Simulation summary

Calculations on a Zn atom (neighbours O at 1.92, 1.95, 1.98 and 2.04 Å; nearest metal Ga at 2.90 Å) in amorphous gallium zinc oxide with an atomic Ga:Zn ratio of 5:1 (quenched, defect-free, sample ID 7) with r²SCAN ΔSCF (remark: not checked against measurements; a learned potential made the glass) yield a core-level Zn 2p binding-energy shift (relative to its element's mean in the defect-free film) of 0.13 eV.

With r²SCAN molecular dynamics, we obtain for the recoil ejection of SO2 from the surface of single-layer MoS2 loaded with 11.5 nm⁻² of added O (2.747 eV recoil of SO2 as a whole along the outward surface normal, 2 S-O bonds to the surface, S 3.55 Å below the highest atom, 1.40 nm² cell, 0 K, single trajectory, departing fragment = kicked atoms plus any ligands still attached, minus any atoms that broke away) (remark: may be off, as the trajectory didn't conserve energy well) a magnetic moment within the departing fragment's atomic spheres (at 20.04 fs) of 0.00 μB, a magnetic moment within the departing fragment's atomic spheres (at 50.04 fs) of 0.01 μB, a magnetic moment within the departing fragment's atomic spheres (at 98.04 fs) of 0.00 μB, a magnetic moment within the departing fragment's atomic spheres (at 161.04 fs) of 0.00 μB, a magnetic moment within the departing fragment's atomic spheres (at 227.04 fs) of 0.00 μB and a magnetic moment within the departing fragment's atomic spheres (at 302.03 fs) of 0.00 μB.

Calculations on the reaction CH3CH2CH3* → CH3CHCH3* + H* on Si/Ti-terminated Ti5Si3(0001) with optB88-vdW//rev-vdW-DF2 (remark: not checked against measurements; the program warned about an electronic state) yield a reaction energy (each species adsorbed separately) of -1.65 eV.

With LAK on r²SCAN geometries, we obtain for an In atom (bonded to 6 O at 2.07 to 2.31 Å) in amorphous In-Zn oxide (In:Zn = 5:1) (defect-free, quenched sample 3) (remark: such values missed their lab check, which had only other elements; a learned potential made the glass) a quadrupole coupling C_Q of ¹¹⁵In of -237 MHz.

Calculations on B on Ge's site next to interstitial Li in diamond-cubic Ge in Fd-3m (at the measured lattice, charge 0, C3v symmetry, local vibrational mode: the 4th highest of 4) with r2SCAN meta-GGA (remark: may depend on the cell's size and k-points) yield a share of the mode's kinetic energy (on the defect's Li) of 0.77, a share of the mode's kinetic energy (on a Ge 2.53 Å from the defect's Li, the highest in share of 3 such) of 0.04, a share of the mode's kinetic energy (on a Ge 2.53 Å from the defect's Li, the 2nd highest in share of 3 such) of 0.03, a share of the mode's kinetic energy (on the defect's B) of 0.03, a share of the mode's kinetic energy (on a Ge 2.53 Å from the defect's Li, the 3rd highest in share of 3 such) of 0.03 and a share of the mode's kinetic energy (on a Ge 2.20 Å from the defect's B, the highest in share of 3 such) of 0.02.

With HSE06 on r²SCAN geometries, we obtain for an O atom (bonded to 1 In and 2 Zn; 3.01 Å from the defect) at an O vacancy (charge 0; the missing O was bonded to 2 In and 2 Zn; nearest metals In at 1.7 Å, Zn at 2.1 Å, Zn at 2.4 Å, In at 2.6 Å and Zn at 3.2 Å) in amorphous indium zinc oxide with an atomic In:Zn ratio of 1:2 (remark: such values missed their lab check; a learned potential made the glass; it may ionize in a larger cell) a quadrupole coupling C_Q of ¹⁷O of 4.98 MHz.

Calculations on the (Ca_Hf–W_Hf) defect complex in monoclinic hafnium(IV) oxide in P21/c (charge -2, spin 1, about C1 symmetry, nucleus: W with 7 O at 1.97 to 2.21 Å, part of the defect and with the most spin) with HSE06 hybrid DFT (remark: transition-metal guests' couplings missed their lab check; much of the isotropic part may be the PAW potential's error; the PAW potential made test molecules' isotropic parts too large; the orbital term is left out, and may be large; the isotropic part lacks core polarization; in a test radical the isotropic part was over 25% off the all-electron value) yield an isotropic ¹⁸³W hyperfine coupling a of -178 MHz.

With DD-PBE0 on HSE06 geometries, we obtain for Mn_Si in 3C-carborundum in F-43m (3C polytype, charge 0, spin 3/2, about Cs symmetry, nucleus: Si with 4 C at 1.85 to 1.89 Å, 3.13 Å from the atom with the most spin) (remark: the isotropic part lacks core polarization) an isotropic ²⁹Si hyperfine coupling a of -12.4 MHz and an axial ²⁹Si hyperfine coupling b (A∥ = a + 2b) of -0.94 MHz.

Calculations on ligand elimination from Al(CH3CH(CH2)CH3)3* to Al(CH3CH(CH2)CH3)2* + CH3CH(CH2)CH3* on the PF3-covered (1.8 per nm²) Al/Ni-terminated (110) face of NiAl (1.64 nm² of surface per periodic cell) with RPBE//rev-vdW-DF2 (remark: an adsorbed state may be short-lived; the saddle has no imaginary mode on a rigid slab; the reactant is unbound in this method, so this means little) yield an activation barrier from the adsorbed reactant of 0.50 eV.

Calculations on the band of the rock of NH2 bonded to Si (mixed with the Si-N stretch of NH2 bonded to Si; motion of the slab's own bonds; the higher in wavenumber of 2 such; 5 modes per cell) at the reacting site before the step N-MoF5* + NH3 → N-MoF4(NH2)* + HF (earlier: MoF6 binds at N-H and loses F as HF; one surface proton had also moved) on β-Si3N4(0001) with 6.0 NH2 and 6.0 NH per nm² (1.5 nm² cell) with DFT (PBEsol) (remark: not checked against measurements) yield an infrared intensity (per cell, field normal to the surface) of 57 km/mol.

With rev-vdW-DF2, we obtain for an ordered monolayer of the phosphonic acid C12H27O3P (R-PO(OH)2 → RPO3H* + H*, R = dodecyl, H* on a surface anion) on clean GaN(10-10) surface (surface density 2.43 molecules per nm², 2 in each cell) (remark: not checked against measurements; protons moved, so the layer isn't quite the equation's product) a reaction energy per molecule (from the uncoated surface and the gas, negative if favourable) of -5.92 eV and a reaction energy per area (from the uncoated surface and the gas, negative if favourable) of -14.4 eV/nm².

With r2SCAN meta-GGA, we obtain for an O atom (bonded to 1 In and 2 Ga; to 1 In, 2 Ga and 1 Zn without the defect; 2.08 Å from the defect) at an O vacancy (charge 0; the missing O was bonded to 2 In, 1 Ga and 1 Zn; nearest metals Ga at 2.2 Å, Zn at 2.2 Å, In at 2.3 Å, In at 2.6 Å and In at 3.0 Å) in amorphous In-Ga-Zn oxide (In:Ga:Zn = 2:1:1) (remark: such values missed their lab check; a learned potential made the glass; includes a lasting rearrangement of the glass) a quadrupole coupling C_Q of ¹⁷O of 3.55 MHz and a field-gradient asymmetry η of 0.83.

Calculations on the etch step (*O)SiF3 + HF(g) + H2O(g) → *OH + H2O(g) + SiF4(g) (HF breaking the last Si-O back bond, with H2O as the proton's relay; once the site has reacted with 2 HF) on α-cristobalite SiO2(101) with 4.9 NH2 per nm² (1.63 nm² cell) with HSE06-D3(BJ)//r²SCAN+rVV10 with a CCSD(T) cluster correction (remark: r2SCAN+rVV10 missed its lab check on barriers; a higher saddle may lie on the way; a lower path may exist; the saddle covers only a later part of the step; the saddle covers only part of the step; the surface is metastable, as it has a lower form) yield a reverse barrier (from the adsorbed products) of 0.54 eV.

Calculations on a C atom (in C2H5Zn; bonded to 2 H, C and Zn) of the adsorbed product of the step ZnEt2 → ZnEt* + Et* on clean rutile TiO2(110) surface (adsorbate coverage of 0.87 per nm²) with r²SCAN ΔSCF on r²SCAN+rVV10 geometries (remark: not checked against measurements; the product may have lower forms) yield a core-level C 1s binding-energy shift (relative to C bonded to 2 H, C and Zn in gaseous ZnEt2) of -0.03 eV, an initial-state part of the C 1s shift (relative to C bonded to 2 H, C and Zn in gaseous ZnEt2) of 1.22 eV and a final-state (screening) part of the C 1s shift (relative to C bonded to 2 H, C and Zn in gaseous ZnEt2) of -1.25 eV.

With DD-PBE0 on HSE06 geometries, we obtain for the (B_Ga–V_Ga) defect complex in zinc-blende gallium monoarsenide (charge 0, spin 3/2, about Cs symmetry, nucleus: As with 4 Ga at 2.45 to 2.47 Å, 8.35 Å from the atom with the most spin) (remark: the ground state is unsure; rough, as it's sensitive to the k-mesh) a quadrupole coupling eQVzz/h of ⁷⁵As of 17.9 MHz.

With r²SCAN+rVV10, we obtain for the etch step SF4(g) → 2 F (each on 1 Al) + SF2 (on 1 N), with the surface's Al-N formed, and Al-N parted (SF4 breaking its S-F bond) on clean AlN(10-10) surface (computational cell spanning 0.93 nm² in the surface plane) (remark: crowded by its periodic images) a highest occupied level of the slab (before the step, relative to vacuum) of -5.84 eV, a lowest unoccupied level of the slab (before the step, relative to vacuum) of -2.73 eV and a change in the cell's outward dipole (with the products adsorbed, from the surface before the step) of -0.45 e Å.

With LAK on r²SCAN geometries, we obtain for a Ga atom (bonded to 5 O; to 6 O without the defect; 2.22 Å from the defect) at an O vacancy with one H 3.9 Å away (charge -1; as H on metal; the missing O was bonded to 2 Ga and 1 Zn; the metals nearest to the vacant site are Zn at 1.2 Å, Ga at 1.8 Å, Ga at 2.2 Å, Zn at 3.1 Å and Zn at 3.6 Å) in amorphous phase of In-Ga-Zn-O with 1:3:2 cation stoichiometry (remark: such values missed their lab check; a learned potential made the glass; metals trap two of the electrons, and in HSE06 such forms are almost never as stable as charge +1; includes a lasting rearrangement of the glass) a quadrupole coupling C_Q of ⁷¹Ga of -11.1 MHz.

Calculations on the band of the Si-H stretch of SiH bonded to two Ge and Si (one mode per cell) at the reacting site after the step Si2H6(g) → Si2H5* + H* (at the two atoms of one dimer (bare Si and bare Si)) on clean Si0.5Ge0.5(001)-2×1 (2.5 nm² cell) with DFT (PBEsol) (remark: not checked against measurements; the product may have lower forms; rough, from few k-points) yield an infrared intensity (per cell, summed over both in-plane directions) of 12 km/mol.

With r2SCAN meta-GGA, we obtain for Na migration by the vacancy mechanism in Al in Fm-3m (on Al's site, paired with a vacancy of Al) a magnetic moment of Na (in the lowest state) of 0 μB, a relaxation volume (in the lowest state) of 6.5 Å³ and a shortest Na-Al distance (in the lowest state) of 2.83 Å.

Calculations on the (Al_Zr–Ta_Hf) defect complex in hafnium zirconate in Pc (polar orthorhombic phase, Hf and Zr in alternate (001) planes, charge -1, spin 1/2, about C1 symmetry, nucleus: O with 1 Ta at 2.01 Å, 1 Zr at 2.14 Å and 1 Hf at 2.16 Å, 2.01 Å from the atom with the most spin) with r²SCAN on HSE06 geometries yield a quadrupole coupling eQVzz/h of ¹⁷O of 1.83 MHz and a net spin on the atom (in its Voronoi cell) of 0.026 electrons.

With DD-r²SCAN, we obtain for Pb on Al's site in α-Al2O3 in R-3c (net spin 1 μB at charge 0 and 0 μB at charge -1) (remark: such values missed their lab check) a vertical emission energy if radiative (electron capture at charge 0) of 3.33 eV, a vertical photoionization energy (electron release from charge -1) of 6.13 eV, a vertical emission energy if radiative (hole capture at charge -1) of 4.02 eV and a vertical photoionization energy (hole release from charge 0) of 6.82 eV.

With harmonic transition-state theory on rev-vdW-DF2, we obtain for the reaction Rh(CH2CHCHCH2)(Cp)* → Rh(Cp)* + CH2CHCHCH2* on Rh(111) precovered with 5.7 NH per nm² (1.57 nm² of surface per periodic cell) (remark: this method missed its lab check on clean surfaces' barriers; an adsorbate's ring lies on the surface, and has nearly left its metal; an adsorbed state may be short-lived; the barrier may be too high, as the path starts above the reactants' lowest state; the saddle has no imaginary mode on a rigid slab; DFT didn't follow the whole path; may be too fast, as any rise to the separated fragments isn't counted) a log10 of the forward rate constant in s⁻¹ (200 °C) of 3.3, a log10 of the forward rate constant in s⁻¹ (300 °C) of 5.0 and a log10 of the forward rate constant in s⁻¹ (400 °C) of 6.2.

With LAK on r²SCAN geometries, we obtain for an O atom (bonded to 3 Ga; 2.57 Å from the defect) at interstitial H (charge -1; as a hydroxyl; nearest metals Ga at 2.5 Å, Ga at 2.6 Å, Ga at 2.9 Å, Ga at 3.2 Å and Ga at 3.2 Å) in amorphous Ga2O3 (a-Ga2O3) (remark: such values missed their lab check; a learned potential made the glass; it may ionize in a larger cell; metals trap two of the electrons) a quadrupole coupling C_Q of ¹⁷O of 5.12 MHz.

With harmonic transition-state theory on RPBE//rev-vdW-DF2, we obtain for the reaction SiH2Cl2* → SiHCl2* + H* on Si-terminated C54-TiSi2(111) precovered with 5.9 I per nm² (1.36 nm² cell) (remark: the surface itself rearranges; an adsorbed state may be short-lived; the layer has a lower arrangement that the search missed; counts from the reactant's rearranged layer; the top may be too high, as its layer is in a higher form than the reactant's) a log10 of the backward rate constant in s⁻¹ (300 °C, per site at unit coverages) of 9.6.

Calculations on O-deficient t-Hf0.75Zr0.25O2 (P42/nmc) with 6.25% of O sites vacant and uncompensated (zero external stress, random alloy modelled by one Hf24Zr8O60 SQS) with r²SCAN+rVV10 (remark: this method missed its lab check) yield an energy relative to the polar Pca21 phase of 48.5 meV per formula unit.

With PBEsol ΔSCF on r²SCAN+rVV10 geometries, we obtain for a surface Zn atom (bonded to 4 O, and to 2 O of the adsorbate; 1.2 Å below the adsorbate-free surface's top heavy atom) beside reacted acetylacetone (enol) (split into C5H7O2 (on Zn) and H (on O)) on hydroxylated wurtzite ZnO(10-10), with 3.0 terminal OH, 3.0 bridging OH and 3.0 H2O per nm² (coverage 0.75 per nm²) (remark: other products may be lower) a core-level Zn 2p3/2 binding-energy shift (relative to the substrate's own line) of 0.04 eV.

With ωB97M-V/SMD//B3LYP-D4, we obtain for the fourth transition state in the aqueous cleavage of the Ta-O bond of TaO(OH)2-OTaO(OH)2 (a cluster model of Ta2O5) by acetic acid (3 further explicit waters, etchant at 1 mol/L, a path on which the metal first binds the new group; at this point: Ta-O breaks) a Ta-O Wiberg bond order (bond to the leaving group) of 0.05, an intrinsic atomic orbital charge on the central Ta of 1.94 e and an intrinsic atomic orbital charge on the leaving O of -0.71 e.

Calculations on the ligand-exchange pathway from SnH3Cl + AlH3 to SnH4 + AlH2Cl in the gas phase with ωB97M-V//ωB97X-D3(BJ) (remark: not checked against measurements) yield a reaction enthalpy at 298 K of -80.3 kJ/mol, a Gibbs energy of reaction at 100 °C and 1 bar of -79.7 kJ/mol, a Gibbs energy of reaction at 200 °C and 1 bar of -79.5 kJ/mol, a Gibbs energy of reaction at 300 °C and 1 bar of -79.2 kJ/mol and a Gibbs energy of reaction at 400 °C and 1 bar of -79.0 kJ/mol.

Calculations on manganese interstitial in hydrogenated silicon nitride glass (SiN:H), 20 at.% hydrogen (mean of per-cell minimum-energy sites) with DD-PBE0 on r²SCAN geometries (remark: not checked against measurements; the glass is a bond-switching model; the guest binds to a flaw of the glass in some cells) yield a transition level above valence band (+3/+2) of 0.11 eV and a transition level above valence band (+2/0) of 2.74 eV.

With r²SCAN+rVV10, we obtain for Al_6 on clean TiC(100) (lowest-energy 3D or upright configuration) a shortest Al-Al distance within the cluster of 2.52 Å, a shortest distance to a surface C atom of 1.97 Å, a net Hirshfeld spin moment on the cluster of 0.0 μB and an adhesion energy against the free cluster frozen in this shape (positive if bound) of 10.48 eV.

With harmonic transition-state theory on optB88-vdW//rev-vdW-DF2, we obtain for the dissociation of TaBr5* into TaBr4* and Br* on the Al-terminated Al3Ta(110) surface precovered with 17.2 Al atoms/nm² (1.4 nm² of surface per periodic cell) (remark: the same calculation in rev-vdW-DF2 missed its lab check on clean surfaces' barriers; the saddle has no imaginary mode on a rigid slab; may be too fast, as any rise to the separated fragments isn't counted) a log10 of the forward rate constant in s⁻¹ (200 °C) of 8.4, a log10 of the forward rate constant in s⁻¹ (300 °C) of 9.1, a log10 of the forward rate constant in s⁻¹ (400 °C) of 9.5 and a log10 of the reaction probability per collision from the gas (300 °C) of 0.0.

Calculations on SiH3(NMe2) adsorbed on Pt(111), with a quarter layer of O in fcc hollows (2×2) (coverage 0.94 × 10¹⁴ cm⁻², molecular state) with rev-vdW-DF2 (remark: at best metastable, as a reacted form is lower in r2SCAN+rVV10) yield a shortest bond from adsorbate N to surface Pt of 2.30 Å.